[r2SCAN] β-Si₃N₄ [P6₃/m, no. 176], tin dopant on a silicon site, charge state -2: N Bader charge (mean of 3 atoms, 1.8 Å from defect centre) = -2.15 e, Q_N (Bader, single atom at r = 2.7 Å from the defect centre) = -2.20 e, Si Bader charge (mean of 4 atoms, 2.9 Å from defect centre) = 3.08 e, Q_N (Bader, single atom at r = 2.9 Å from the defect centre) = -2.31 e, Si Bader charge (mean of 2 atoms, 3.0 Å from defect centre) = 3.08 e, N Bader charge (mean of 2 atoms, 3.6 Å from defect centre) = -2.32 e